Calculated properties

When the recoil ejection of Cl from the surface of clean Cu(110) + 8.4 Cl/nm² (Cl sitting 0.41 Å below the top atom, 3-fold coordinated to substrate Cu, one run after a 3.584 eV kick straight out along the normal, lateral cell area 0.72 nm², 0 K) is calculated with r2SCAN molecular dynamics, the potential energy change ΔV at 13.51 fs along the trajectory is 0.56 eV, the potential energy change ΔV at 25.26 fs along the trajectory is 1.26 eV, the potential energy change ΔV at 42.09 fs along the trajectory is 1.98 eV, the potential energy change ΔV at 63.18 fs along the trajectory is 2.49 eV and the potential energy change ΔV at 84.67 fs along the trajectory is 2.80 eV.
When one impact of a neutral 25 eV Ar atom on bare amorphous Al2O3 (incident along the normal, on a line that passes 0.79 Å from O 0.6 Å below the top and 0.88 Å from Al 1.2 Å below the top, slab at 0 K, depths below the host's highest atom, negative above it) is calculated with r2SCAN molecular dynamics (remark: one trajectory, not a mean; a learned potential made the glass), the potential energy change ΔV at 209 fs along the trajectory is 9.55 eV.
We ran r2SCAN molecular dynamics on the recoil ejection of SiH from the surface of Si–H- and NH-bearing β-Si3N4(0001) (6.0 and 6.0 per nm² respectively) (one run with SiH recoiling as a unit at an initial 19.9 eV along the outward normal, bound to the surface by 3 Si–N bonds, its Si starting 1.16 Å below the uppermost atom, 1.50 nm² supercell at 0 K) (remark: may be off, as the trajectory didn't conserve energy well) and found that its potential energy change ΔV at 225.44 fs along the trajectory is 14.23 eV, its potential energy change ΔV at 270.78 fs along the trajectory is 14.60 eV and its potential energy change ΔV at 409.26 fs along the trajectory is 15.23 eV.
We ran r2SCAN molecular dynamics on the recoil ejection of Br from the surface of clean Mo(110) + 1.2 Br/nm² (0.84 nm² slab at 0 K, outermost Br with 3 bonds to substrate Mo, launched at 4.379 eV along the outward normal, single run) and found that its potential energy change ΔV at 16.61 fs along the trajectory is 0.61 eV, its potential energy change ΔV at 35.69 fs along the trajectory is 1.57 eV, its potential energy change ΔV at 54.23 fs along the trajectory is 2.27 eV, its potential energy change ΔV at 80.84 fs along the trajectory is 2.96 eV, its potential energy change ΔV at 113.35 fs along the trajectory is 3.39 eV and its potential energy change ΔV at 149.35 fs along the trajectory is 3.58 eV.
We ran r2SCAN molecular dynamics on one impact of a neutral 15 eV Ar atom on slab of Si0.5Ge0.5(100)-(2×1) with one Cl at each end of every surface dimer (θin = 0°, aimed 0.1 Å from the topmost atom, here Cl, along a line 0.10 Å from Cl 2.0 Å above the top and 0.75 Å from Ge in the top level, surface at 0 K, depth below the host's top atom, negative if above) (remark: one trajectory, not a mean) and found that its potential energy change ΔV at 1.3 fs along the trajectory is -0.01 eV, its potential energy change ΔV at 8.9 fs along the trajectory is 0.06 eV, its potential energy change ΔV at 16.6 fs along the trajectory is 0.97 eV, its potential energy change ΔV at 25.1 fs along the trajectory is 5.87 eV, its potential energy change ΔV at 29.5 fs along the trajectory is 8.48 eV and its potential energy change ΔV at 54.4 fs along the trajectory is 2.42 eV.
We ran r2SCAN molecular dynamics on the recoil ejection of Ge from the surface of H-terminated Ge(111) (one H per surface Ge atom) (outward kick perpendicular to the surface on the Ge atom (4 Ge-Ge surface bonds, 2.34 Å below the top atom), 1.25 nm² supercell at 0 K, one trajectory after 11.12 eV recoil) and found that its potential energy change ΔV at 9.72 fs along the trajectory is 1.00 eV, its potential energy change ΔV at 20.49 fs along the trajectory is 1.97 eV, its potential energy change ΔV at 29.98 fs along the trajectory is 2.46 eV, its potential energy change ΔV at 41.74 fs along the trajectory is 3.22 eV, its potential energy change ΔV at 54.09 fs along the trajectory is 4.13 eV and its potential energy change ΔV at 65.04 fs along the trajectory is 5.20 eV.
When the recoil ejection of Si(OH)2 from the surface of amorphous SiO2 with 2.1 OSiMe3 and 2.1 OH groups per nm² (one run with Si(OH)2 recoiling as a unit at an initial 17.43 eV along the outward normal, bound to the surface by 2 Si–O bonds, its Si starting 4.83 Å below the uppermost atom, 1.45 nm² supercell at 0 K) is calculated with r2SCAN molecular dynamics (remark: may be off, as the trajectory didn't conserve energy well; a learned potential made the glass), the potential energy change ΔV at 7.37 fs along the trajectory is 2.09 eV, the potential energy change ΔV at 14.98 fs along the trajectory is 4.78 eV, the potential energy change ΔV at 24.79 fs along the trajectory is 7.22 eV, the potential energy change ΔV at 35.83 fs along the trajectory is 8.16 eV, the potential energy change ΔV at 49.29 fs along the trajectory is 9.09 eV and the potential energy change ΔV at 65.87 fs along the trajectory is 10.48 eV.
We ran r2SCAN molecular dynamics on one impact of a neutral 25 eV Ar atom on bare m-HfO2(-111) surface (θ = 30°, impact parameters 0.55 Å to Hf at 1.2 Å below the top and 1.68 Å to O at 0.6 Å below the top, T = 0 K, depth z positive into the slab from the highest host atom, z < 0 above it) (remark: one trajectory, not a mean) and found that its potential energy change ΔV at 37 fs along the trajectory is 7.00 eV, its potential energy change ΔV at 45.6 fs along the trajectory is 3.92 eV, its potential energy change ΔV at 54.2 fs along the trajectory is 5.41 eV, its potential energy change ΔV at 62.7 fs along the trajectory is 6.52 eV, its potential energy change ΔV at 71.1 fs along the trajectory is 7.07 eV and its potential energy change ΔV at 79.6 fs along the trajectory is 7.36 eV.
We ran r2SCAN molecular dynamics on the recoil ejection of AlF from the surface of AlN(0001) surface with F at three-quarter coverage with respect to the top Al layer (single trajectory, E_recoil = 13.12 eV, AlF with its bridging ligands kicked collectively along the outward normal, 3 Al–N + 1 Al–F + 1 F–Al bonds to the surface, Al depth 1.69 Å below the top atom, cell area 1.00 nm², 0 K) and found that its potential energy change ΔV at 7.43 fs along the trajectory is 1.95 eV, its potential energy change ΔV at 15.93 fs along the trajectory is 5.02 eV, its potential energy change ΔV at 26.05 fs along the trajectory is 6.89 eV, its potential energy change ΔV at 38.9 fs along the trajectory is 8.15 eV, its potential energy change ΔV at 60.97 fs along the trajectory is 9.85 eV and its potential energy change ΔV at 90.71 fs along the trajectory is 10.06 eV.
When one impact of a neutral 35 eV Ar atom on clean W(110) surface (normal incidence, aimed 0.1 Å from the center of the widest gap in the top layer, impact parameters 1.57 and 1.73 Å to two top-layer W atoms, slab temperature 0 K, depth measured from the topmost host atom (negative above it)) is calculated with r2SCAN molecular dynamics (remark: one trajectory, not a mean), the potential energy change ΔV at 697 fs along the trajectory is 7.04 eV.
We ran r2SCAN molecular dynamics on the recoil ejection of TiO from the surface of initially bare TiN(100), with N replaced by 2 O at 8.4 per nm² (recoil of 13.89 eV along the outward normal given to the entire TiO group with the ligands it shares with neighbours, 3 Ti–O and 1 O–Ti surface bonds, Ti 0.61 Å beneath the top atom, cell area 0.71 nm², 0 K, one trajectory) and found that its potential energy change ΔV at 8.35 fs along the trajectory is 1.80 eV, its potential energy change ΔV at 17.56 fs along the trajectory is 3.30 eV, its potential energy change ΔV at 27.3 fs along the trajectory is 4.77 eV, its potential energy change ΔV at 37.92 fs along the trajectory is 6.81 eV, its potential energy change ΔV at 52.74 fs along the trajectory is 8.53 eV and its potential energy change ΔV at 68.64 fs along the trajectory is 10.13 eV.
When the recoil ejection of InF from the surface of initially bare amorphous InGaZnO4, then with 3.4 HF per nm² added (one run with InF recoiling as a unit at an initial 13.99 eV along the outward normal, bound to the surface by 4 In–O bonds, its In starting 1.92 Å below the uppermost atom, 1.16 nm² supercell at 0 K) is calculated with r2SCAN molecular dynamics (remark: a learned potential made the glass), the potential energy change ΔV at 11.8 fs along the trajectory is 1.29 eV, the potential energy change ΔV at 23.8 fs along the trajectory is 2.43 eV, the potential energy change ΔV at 37.3 fs along the trajectory is 4.06 eV, the potential energy change ΔV at 53.8 fs along the trajectory is 5.45 eV, the potential energy change ΔV at 70.3 fs along the trajectory is 6.26 eV and the potential energy change ΔV at 92.8 fs along the trajectory is 7.82 eV.
When one impact of a neutral 25 eV Ar atom on bare MgO(100) (incident along the normal, aimed at a point 0.1 Å from the highest atom, which is O, on a line that passes 0.09 Å from O at the top and 0.10 Å from Mg 2.1 Å below the top, slab at 0 K, depths below the host's highest atom, negative above it) is calculated with r2SCAN molecular dynamics (remark: the total energy wasn't well conserved; one trajectory, not a mean), the potential energy change ΔV at 59.8 fs along the trajectory is 15.68 eV, the potential energy change ΔV at 81.1 fs along the trajectory is 13.57 eV, the potential energy change ΔV at 98.6 fs along the trajectory is 12.42 eV, the potential energy change ΔV at 116.4 fs along the trajectory is 9.59 eV, the potential energy change ΔV at 131.4 fs along the trajectory is 8.97 eV and the potential energy change ΔV at 146.4 fs along the trajectory is 9.28 eV.
We ran r2SCAN molecular dynamics on one impact of a neutral 5 eV F atom on (2×1)-reconstructed silicon (100) surface with one fluorine atom bonded to each dimer atom (incidence normal to the surface, impact site 0.1 Å from the uppermost Si atom, passing 0.59 Å from F sitting 1.5 Å above the top and 0.10 Å from Si sitting at the top, target at 0 K, depths relative to the host's topmost atom, positive down) (remark: the total energy wasn't well conserved; one trajectory, not a mean) and found that its potential energy change ΔV at 1.2 fs along the trajectory is -0.24 eV, its potential energy change ΔV at 9.9 fs along the trajectory is -0.18 eV, its potential energy change ΔV at 18.8 fs along the trajectory is 0.80 eV, its potential energy change ΔV at 32.9 fs along the trajectory is 0.39 eV, its potential energy change ΔV at 48.7 fs along the trajectory is 0.24 eV and its potential energy change ΔV at 66.1 fs along the trajectory is -0.13 eV.